Simulation summary

BaSrHf2O6 (space group P4/mmm) (-1.2% uniaxial strain along [110]) was studied in PET-OMat-S (machine-learned potential), where its energy difference ΔE with respect to the unstrained lattice equals 0.113 meV atom⁻¹ and its stress along the uniaxial loading direction (positive for tension) equals -1.943 GPa. Within PET-OMAD-S+D3(BJ) (machine-learned potential), InSbNP (space group P3m1) (+2% biaxial strain in the (0001) plane) is found to have an energy difference ΔE with respect to the unstrained lattice of 9.467 meV atom⁻¹ and a direction-averaged in-plane stress σ$_{ip}$ (positive for tension) of 3.547 GPa. Within TPSS, actinium mononitride (space group #186) ((0001)-plane biaxial strain: +0.75%) is found to have an energy difference ΔE with respect to the unstrained lattice of 0.588 meV atom⁻¹ and a direction-averaged in-plane stress σ$_{ip}$ (positive for tension) of 0.474 GPa. Within PET-OMat-S (machine-learned potential), In4GaPAs4 (space group R3m) (+1.2% uniaxial strain along [0001]) is found to have an energy difference ΔE with respect to the unstrained lattice of 1.201 meV atom⁻¹ and a stress along the uniaxial loading direction (positive for tension) of 1.121 GPa. An atomically thin sheet of WSeTe (uniaxial ε = +2.25% along the shortest lattice translation) was studied in r²SCAN, where its energy difference ΔE with respect to the unstrained lattice equals 5.302 meV atom⁻¹ and its 2D uniaxial stress σ (positive in tension) equals 2.184 N/m. A sheet of As2Te3 (-0.8% biaxial strain in its plane) was studied in CHGNet 0.3.0 (machine-learned potential), where its energy difference ΔE with respect to the unstrained lattice equals 0.130 meV atom⁻¹ and its mean in-plane stress (σ$_{xx}$ + σ$_{yy}$)/2 (negative in compression) equals -0.063 N/m. rhombohedral dibismuth triselenide (under biaxial strain of +3% in the (0001) plane, other dimensions fixed) was studied in PBE+D3(BJ), where its energy difference ΔE with respect to the unstrained lattice equals 16.26 meV atom⁻¹ and its direction-averaged in-plane stress σ$_{ip}$ (positive for tension) equals 2.909 GPa. Within LDA, skippenite (Bi$_2$Se$_2$Te) (uniaxial strain ε = +0.8% along [11-20]) is found to have an energy difference ΔE with respect to the unstrained lattice of 0.345 meV atom⁻¹ and a stress along the uniaxial loading direction (positive for tension) of 0.473 GPa. lithium hydride (space group #225) (uniaxial strain ε = +1% along [111]) was studied in GGA-PBE, where its energy difference ΔE with respect to the unstrained lattice equals 0.181 meV atom⁻¹ and its stress along the uniaxial loading direction (positive for tension) equals 1.007 GPa. SnSiO$_4$ (space group #4) ((010)-plane biaxial strain: -1.5%) was studied in PET-MAD-S 1.6 (machine-learned potential), where its energy difference ΔE with respect to the unstrained lattice equals 1.218 meV atom⁻¹ and its direction-averaged in-plane stress σ$_{ip}$ (positive for tension) equals -0.912 GPa. Ba2ZrTiO6 (space group P4/mmm) (+0.5% biaxial strain in the (100) plane) was studied in rigid-ion Morse (force field), where its energy difference ΔE with respect to the unstrained lattice equals 0.735 meV atom⁻¹ and its direction-averaged in-plane stress σ$_{ip}$ (positive for tension) equals 1.682 GPa. Within MACE-MPA-0 (machine-learned potential), tripotassium hexafluorocobaltate (space group #225) (under biaxial strain of +4.5% in the (001) plane, other dimensions fixed) is found to have an energy difference ΔE with respect to the unstrained lattice of 11.00 meV atom⁻¹ and a direction-averaged in-plane stress σ$_{ip}$ (positive for tension) of 1.723 GPa.